amorphous indium gallium zinc oxide with an atomic ratio of In:Ga:Zn = 5:1:6, O atom (bonded to 3 In and 1 Zn at 1.98 to 2.30 Å), undefected host, quenched structure no. 6
functional: r2SCAN with semicore states
remark: such values missed their lab check; a learned potential made the glass; the sign means little, as η is near 1
electric quadrupole coupling constant C_Q of the O-17 nucleus: -1.48 MHz

amorphous Ga-Zn oxide (Ga:Zn = 2:1), O atom (bonded to 3 Ga; 3.66 Å from the defect) at an O vacancy holding two H (charge +2; as one H on metal and a hydroxyl; the missing O was bonded to 2 Ga and 2 Zn; nearest metals Ga at 1.9 Å, Zn at 1.9 Å, Ga at 2.4 Å, Zn at 2.5 Å and Zn at 3.3 Å)
functional: r2SCAN
remark: such values missed their lab check; a learned potential made the glass
electric quadrupole coupling constant C_Q of the O-17 nucleus: 5.08 MHz
EFG asymmetry parameter η: 0.77

low-density a-InGaZnO$_{4}$ (ρ = 5.24 g/cm³), O atom (bonded to 1 Ga and 3 Zn; 3.05 Å from the defect) at an O vacancy holding one H (charge -1; as H on metal; the missing O was bonded to 1 In, 1 Ga and 1 Zn; nearest metals Ga at 1.5 Å, Zn at 1.7 Å, In at 2.3 Å, Zn at 3.0 Å and Zn at 3.3 Å)
functional: HSE06 on r2SCAN geometries
remark: such values missed their lab check; a learned potential made the glass; it may ionize in a larger cell; metals trap two of the electrons, and in HSE06 such forms are almost never as stable as charge +1
electric quadrupole coupling constant C_Q of the O-17 nucleus: 2.82 MHz

a-Ga-Zn-O (cation ratio Ga:Zn = 5:1), O atom (bonded to 2 Ga and 1 Zn; 2.24 Å from the defect) at interstitial H (charge +1; as a hydroxyl; nearest metals Ga at 2.3 Å, Zn at 2.3 Å, Ga at 2.6 Å, Ga at 2.7 Å and Ga at 2.8 Å)
functional: r2SCAN
remark: such values missed their lab check; a learned potential made the glass; includes a lasting rearrangement of the glass
electric quadrupole coupling constant C_Q of the O-17 nucleus: 4.53 MHz
EFG asymmetry parameter η: 0.80

amorphous In-Ga oxide (In:Ga = 3:1), O atom (bonded to 1 In and 2 Ga at 1.83 to 2.17 Å), defect-free, quenched sample 6
functional: LAK on r2SCAN geometries
remark: such values missed their lab check; a learned potential made the glass
electric quadrupole coupling constant C_Q of the O-17 nucleus: 4.24 MHz

amorphous In-Zn oxide (In:Zn = 1:1), O atom (bonded to 2 In and 2 Zn; 3.31 Å from the defect) at an O vacancy (charge 0; the missing O was bonded to 1 In and 2 Zn; nearest metals Zn at 1.4 Å, Zn at 1.7 Å, In at 1.9 Å, Zn at 3.4 Å and Zn at 3.5 Å)
functional: r2SCAN
remark: such values missed their lab check; a learned potential made the glass
electric quadrupole coupling constant C_Q of the O-17 nucleus: -1.74 MHz
EFG asymmetry parameter η: 0.45

a-In-Ga-O (cation ratio In:Ga = 2:1), O atom (bonded to 3 In and 2 Ga at 2.06 to 2.54 Å), undefected host, quenched structure no. 3
functional: LAK on r2SCAN geometries
remark: such values missed their lab check; a learned potential made the glass
electric quadrupole coupling constant C_Q of the O-17 nucleus: -2.38 MHz

a-In-Zn-O (cation ratio In:Zn = 1:2), O atom (bonded to 2 In and 2 Zn; 3.23 Å from the defect) at interstitial H (charge -1; as H on metal; nearest metals Zn at 1.6 Å, In at 2.2 Å, Zn at 2.4 Å, In at 3.1 Å and Zn at 3.1 Å)
functional: HSE06 on r2SCAN geometries
remark: such values missed their lab check; a learned potential made the glass; usually not the lowest form at this charge
electric quadrupole coupling constant C_Q of the O-17 nucleus: 2.77 MHz

amorphous In2O3, O atom (bonded to 3 In; 3.04 Å from the defect) at interstitial H (charge -1; as H on metal; nearest metals In at 1.7 Å, In at 2.2 Å, In at 2.6 Å, In at 2.8 Å and In at 2.9 Å)
functional: r2SCAN
remark: such values missed their lab check; a learned potential made the glass; usually not the lowest form at this charge
electric quadrupole coupling constant C_Q of the O-17 nucleus: 5.32 MHz
EFG asymmetry parameter η: 0.34

amorphous In-Ga-Zn oxide (In:Ga:Zn = 1:1:2), O atom (bonded to 1 Ga and 2 Zn; 2.84 Å from the defect) at an O vacancy holding two H (charge 0; as two H on metals; the missing O was bonded to 1 Ga and 2 Zn; nearest metals Ga at 1.9 Å, Zn at 1.9 Å, Zn at 2.1 Å, Zn at 3.1 Å and Ga at 3.3 Å)
functional: HSE06 on r2SCAN geometries
remark: such values missed their lab check; a learned potential made the glass
electric quadrupole coupling constant C_Q of the O-17 nucleus: -2.73 MHz

a-In-Zn-O (cation ratio In:Zn = 1:5), O atom (bonded to 4 Zn; 3.37 Å from the defect) at an O vacancy (charge 0; the missing O was bonded to 4 Zn; nearest metals Zn at 1.7 Å, Zn at 1.7 Å, Zn at 1.8 Å, Zn at 2.4 Å and Zn at 3.2 Å)
functional: HSE06 on r2SCAN geometries
remark: such values missed their lab check; a learned potential made the glass
electric quadrupole coupling constant C_Q of the O-17 nucleus: -2.41 MHz

amorphous indium gallium zinc oxide with an atomic ratio of In:Ga:Zn = 2:3:1, O atom (bonded to 3 In; 3.71 Å from the defect) at an O vacancy holding one H (charge +1; as H on metal; the missing O was bonded to 2 In and 1 Ga; nearest metals Ga at 1.9 Å, In at 1.9 Å, In at 2.5 Å, Ga at 2.9 Å and Zn at 3.0 Å)
functional: HSE06 on r2SCAN geometries
remark: such values missed their lab check; a learned potential made the glass
electric quadrupole coupling constant C_Q of the O-17 nucleus: 6.37 MHz

amorphous indium gallium zinc oxide with an atomic ratio of In:Ga:Zn = 1:2:1, O atom (bonded to 3 Ga; 2.92 Å from the defect) at an O vacancy holding one H (charge +1; as H on metal; the missing O was bonded to 1 In and 2 Ga; nearest metals Ga at 1.9 Å, In at 2.1 Å, Ga at 2.4 Å, Zn at 2.8 Å and In at 3.6 Å)
functional: HSE06 on r2SCAN geometries
remark: such values missed their lab check; a learned potential made the glass
electric quadrupole coupling constant C_Q of the O-17 nucleus: 5.32 MHz

amorphous indium gallium zinc oxide with an atomic ratio of In:Ga:Zn = 1:4:1, O atom (bonded to 1 In and 2 Ga; 2.90 Å from the defect) at an O vacancy with one H 2.5 Å away (charge +1; as H on metal; the missing O was bonded to 3 Ga; the metals nearest to the vacant site are Ga at 1.8 Å, Ga at 2.2 Å, Ga at 2.3 Å, Zn at 2.8 Å and Ga at 3.1 Å)
functional: HSE06 on r2SCAN geometries
remark: such values missed their lab check; a learned potential made the glass
electric quadrupole coupling constant C_Q of the O-17 nucleus: -5.40 MHz

amorphous indium gallium zinc oxide with an atomic ratio of In:Ga:Zn = 3:1:1, O atom (bonded to 2 In and 2 Ga; 2.81 Å from the defect) at an O vacancy (charge 0; the missing O was bonded to 1 In and 2 Ga; nearest metals In at 1.4 Å, Ga at 1.8 Å, Ga at 2.3 Å, In at 3.5 Å and In at 3.5 Å)
functional: r2SCAN
remark: such values missed their lab check; a learned potential made the glass; it may ionize in a larger cell
electric quadrupole coupling constant C_Q of the O-17 nucleus: 2.61 MHz
EFG asymmetry parameter η: 0.47

amorphous indium gallium zinc oxide with an atomic ratio of In:Ga:Zn = 3:2:1, O atom (bonded to 2 In, 1 Ga and 1 Zn; 3.18 Å from the defect) at an O vacancy holding one H (charge +1; as H on metal; the missing O was bonded to 1 In, 2 Ga and 1 Zn; nearest metals Ga at 1.9 Å, In at 2.4 Å, Zn at 2.5 Å, Ga at 2.6 Å and Ga at 3.5 Å)
functional: HSE06 on r2SCAN geometries
remark: such values missed their lab check; a learned potential made the glass
electric quadrupole coupling constant C_Q of the O-17 nucleus: 2.61 MHz

a-In-Zn-O (cation ratio In:Zn = 5:1), O atom (bonded to 4 In; to 3 In without the defect; 2.78 Å from the defect) at an O vacancy (charge +2; the missing O was bonded to 4 In; nearest metals In at 2.4 Å, In at 2.4 Å, In at 2.6 Å, In at 2.7 Å and In at 3.6 Å)
functional: HSE06 on r2SCAN geometries
remark: such values missed their lab check; a learned potential made the glass; the sign means little, as η is near 1
electric quadrupole coupling constant C_Q of the O-17 nucleus: -4.30 MHz

amorphous In-Ga oxide (In:Ga = 1:2), O atom (bonded to 3 In and 1 Ga; 3.47 Å from the defect) at interstitial H (charge +1; as a hydroxyl; nearest metals Ga at 2.3 Å, In at 2.7 Å, Ga at 3.1 Å, In at 3.3 Å and Ga at 3.3 Å)
functional: HSE06 on r2SCAN geometries
remark: such values missed their lab check; a learned potential made the glass
electric quadrupole coupling constant C_Q of the O-17 nucleus: 3.32 MHz

amorphous In-Zn oxide (In:Zn = 1:3), O atom (of a hydroxyl; neighbours Zn at 2.00 Å (which has 4 O), Zn at 2.01 Å (4 O), In at 2.24 Å (3 O); H at 1.006 Å; 1.01 Å from the defect) at interstitial H (charge -1; as a hydroxyl; nearest metals Zn at 2.3 Å, Zn at 2.4 Å, Zn at 2.4 Å, In at 2.7 Å and Zn at 2.8 Å)
functional: LAK on r2SCAN geometries
remark: such values missed their lab check; a learned potential made the glass; it may ionize in a larger cell; metals trap two of the electrons, and in HSE06 such forms are almost never as stable as charge +1; includes a lasting rearrangement of the glass
electric quadrupole coupling constant C_Q of the O-17 nucleus: -3.96 MHz
EFG asymmetry parameter η: 0.46

amorphous indium gallium zinc oxide with an atomic ratio of In:Ga:Zn = 10:1:1, O atom (bonded to 2 In and 1 Ga; 2.96 Å from the defect) at an O vacancy holding two H (charge 0; as two H on metals; the missing O was bonded to 2 In and 1 Ga; nearest metals In at 1.8 Å, In at 2.1 Å, Ga at 2.9 Å, In at 3.2 Å and In at 3.5 Å)
functional: HSE06 on r2SCAN geometries
remark: such values missed their lab check; a learned potential made the glass
electric quadrupole coupling constant C_Q of the O-17 nucleus: 5.55 MHz

amorphous indium gallium zinc oxide with an atomic ratio of In:Ga:Zn = 1:3:2, O atom (bonded to 1 In, 1 Ga and 1 Zn at 1.85 to 2.05 Å), undefected host, quenched structure no. 8
functional: r2SCAN with semicore states
remark: such values missed their lab check; a learned potential made the glass
electric quadrupole coupling constant C_Q of the O-17 nucleus: 4.97 MHz

a-Ga-Zn-O (cation ratio Ga:Zn = 1:5), O atom (bonded to 5 Zn at 2.00 to 2.31 Å), undefected host, quenched structure no. 5
functional: r2SCAN with semicore states
remark: such values missed their lab check; a learned potential made the glass
electric quadrupole coupling constant C_Q of the O-17 nucleus: 4.48 MHz

amorphous indium gallium zinc oxide with an atomic ratio of In:Ga:Zn = 2:1:3, O atom (bonded to 1 In, 1 Ga and 1 Zn at 1.81 to 2.09 Å), undefected host, quenched structure no. 5
functional: r2SCAN with semicore states
remark: such values missed their lab check; a learned potential made the glass
electric quadrupole coupling constant C_Q of the O-17 nucleus: 4.25 MHz

amorphous indium gallium zinc oxide with an atomic ratio of In:Ga:Zn = 1:3:6, O atom (bonded to 1 In and 2 Ga; 3.42 Å from the defect) at an O vacancy (charge +2; the missing O was bonded to 1 In, 1 Ga and 2 Zn; nearest metals Ga at 2.2 Å, Zn at 2.2 Å, Zn at 2.3 Å, In at 2.5 Å and Zn at 2.9 Å)
functional: r2SCAN
remark: such values missed their lab check; a learned potential made the glass
electric quadrupole coupling constant C_Q of the O-17 nucleus: 4.39 MHz
EFG asymmetry parameter η: 0.32

a-Ga$_{2}$O$_{3}$, O atom (bonded to 3 Ga at 1.85 to 2.04 Å), undefected host, quenched structure no. 8
functional: LAK on r2SCAN geometries
remark: such values missed their lab check; a learned potential made the glass
electric quadrupole coupling constant C_Q of the O-17 nucleus: 5.18 MHz

amorphous indium gallium zinc oxide with an atomic ratio of In:Ga:Zn = 2:1:2, O atom (bonded to 2 In, 1 Ga and 1 Zn; 3.84 Å from the defect) at an O vacancy holding one H (charge +1; as H on metal; the missing O was bonded to 2 In and 1 Zn; nearest metals In at 2.1 Å, Zn at 2.5 Å, Zn at 2.6 Å, In at 2.7 Å and Zn at 3.2 Å)
functional: HSE06 on r2SCAN geometries
remark: such values missed their lab check; a learned potential made the glass
electric quadrupole coupling constant C_Q of the O-17 nucleus: -1.64 MHz

a-Ga-Zn-O (cation ratio Ga:Zn = 1:2), O atom (bonded to 2 Ga and 1 Zn; 3.29 Å from the defect) at an O vacancy (charge 0; the missing O was bonded to 1 Ga and 3 Zn; nearest metals Zn at 1.4 Å, Ga at 1.7 Å, Zn at 2.5 Å, Zn at 2.7 Å and Zn at 2.8 Å)
functional: r2SCAN
remark: such values missed their lab check; a learned potential made the glass
electric quadrupole coupling constant C_Q of the O-17 nucleus: 4.44 MHz
EFG asymmetry parameter η: 0.74

amorphous indium gallium zinc oxide with an atomic ratio of In:Ga:Zn = 5:1:3, O atom (bonded to 1 Ga and 3 Zn; 3.90 Å from the defect) at an O vacancy (charge 0; the missing O was bonded to 2 In, 1 Ga and 1 Zn; nearest metals In at 1.7 Å, In at 1.9 Å, Zn at 2.6 Å, Ga at 3.2 Å and Ga at 3.3 Å)
functional: HSE06 on r2SCAN geometries
remark: such values missed their lab check; a learned potential made the glass
electric quadrupole coupling constant C_Q of the O-17 nucleus: 3.38 MHz